HSE06-D3(BJ)//r2SCAN+rVV10 run on hydroxylated m-ZrO2(-111) slab carrying 4.5 bridging OH per nm², reaction C4H12NSi* + H2 → C4H13NSi + H* at a full inhibitor layer of bis(dimethylamino)dimethylsilane (bound by SiMe2(NMe2)2 + H* → SiC4H12N* + C2H7N; 2.3 per nm²), 1.33 nm² periodic slab model (remark: r2SCAN+rVV10 missed its lab check on layers' densities and losses) finished: reaction energy (from the separated reactants to the separated products) = 2.30 eV
rev-vdW-DF2 run on dissociation of adsorbed AlHCl into adsorbed AlCl and H on Ni(111) (remark: this method puts whole depositions too far uphill) finished: reaction energy (each species adsorbed separately) = -0.88 eV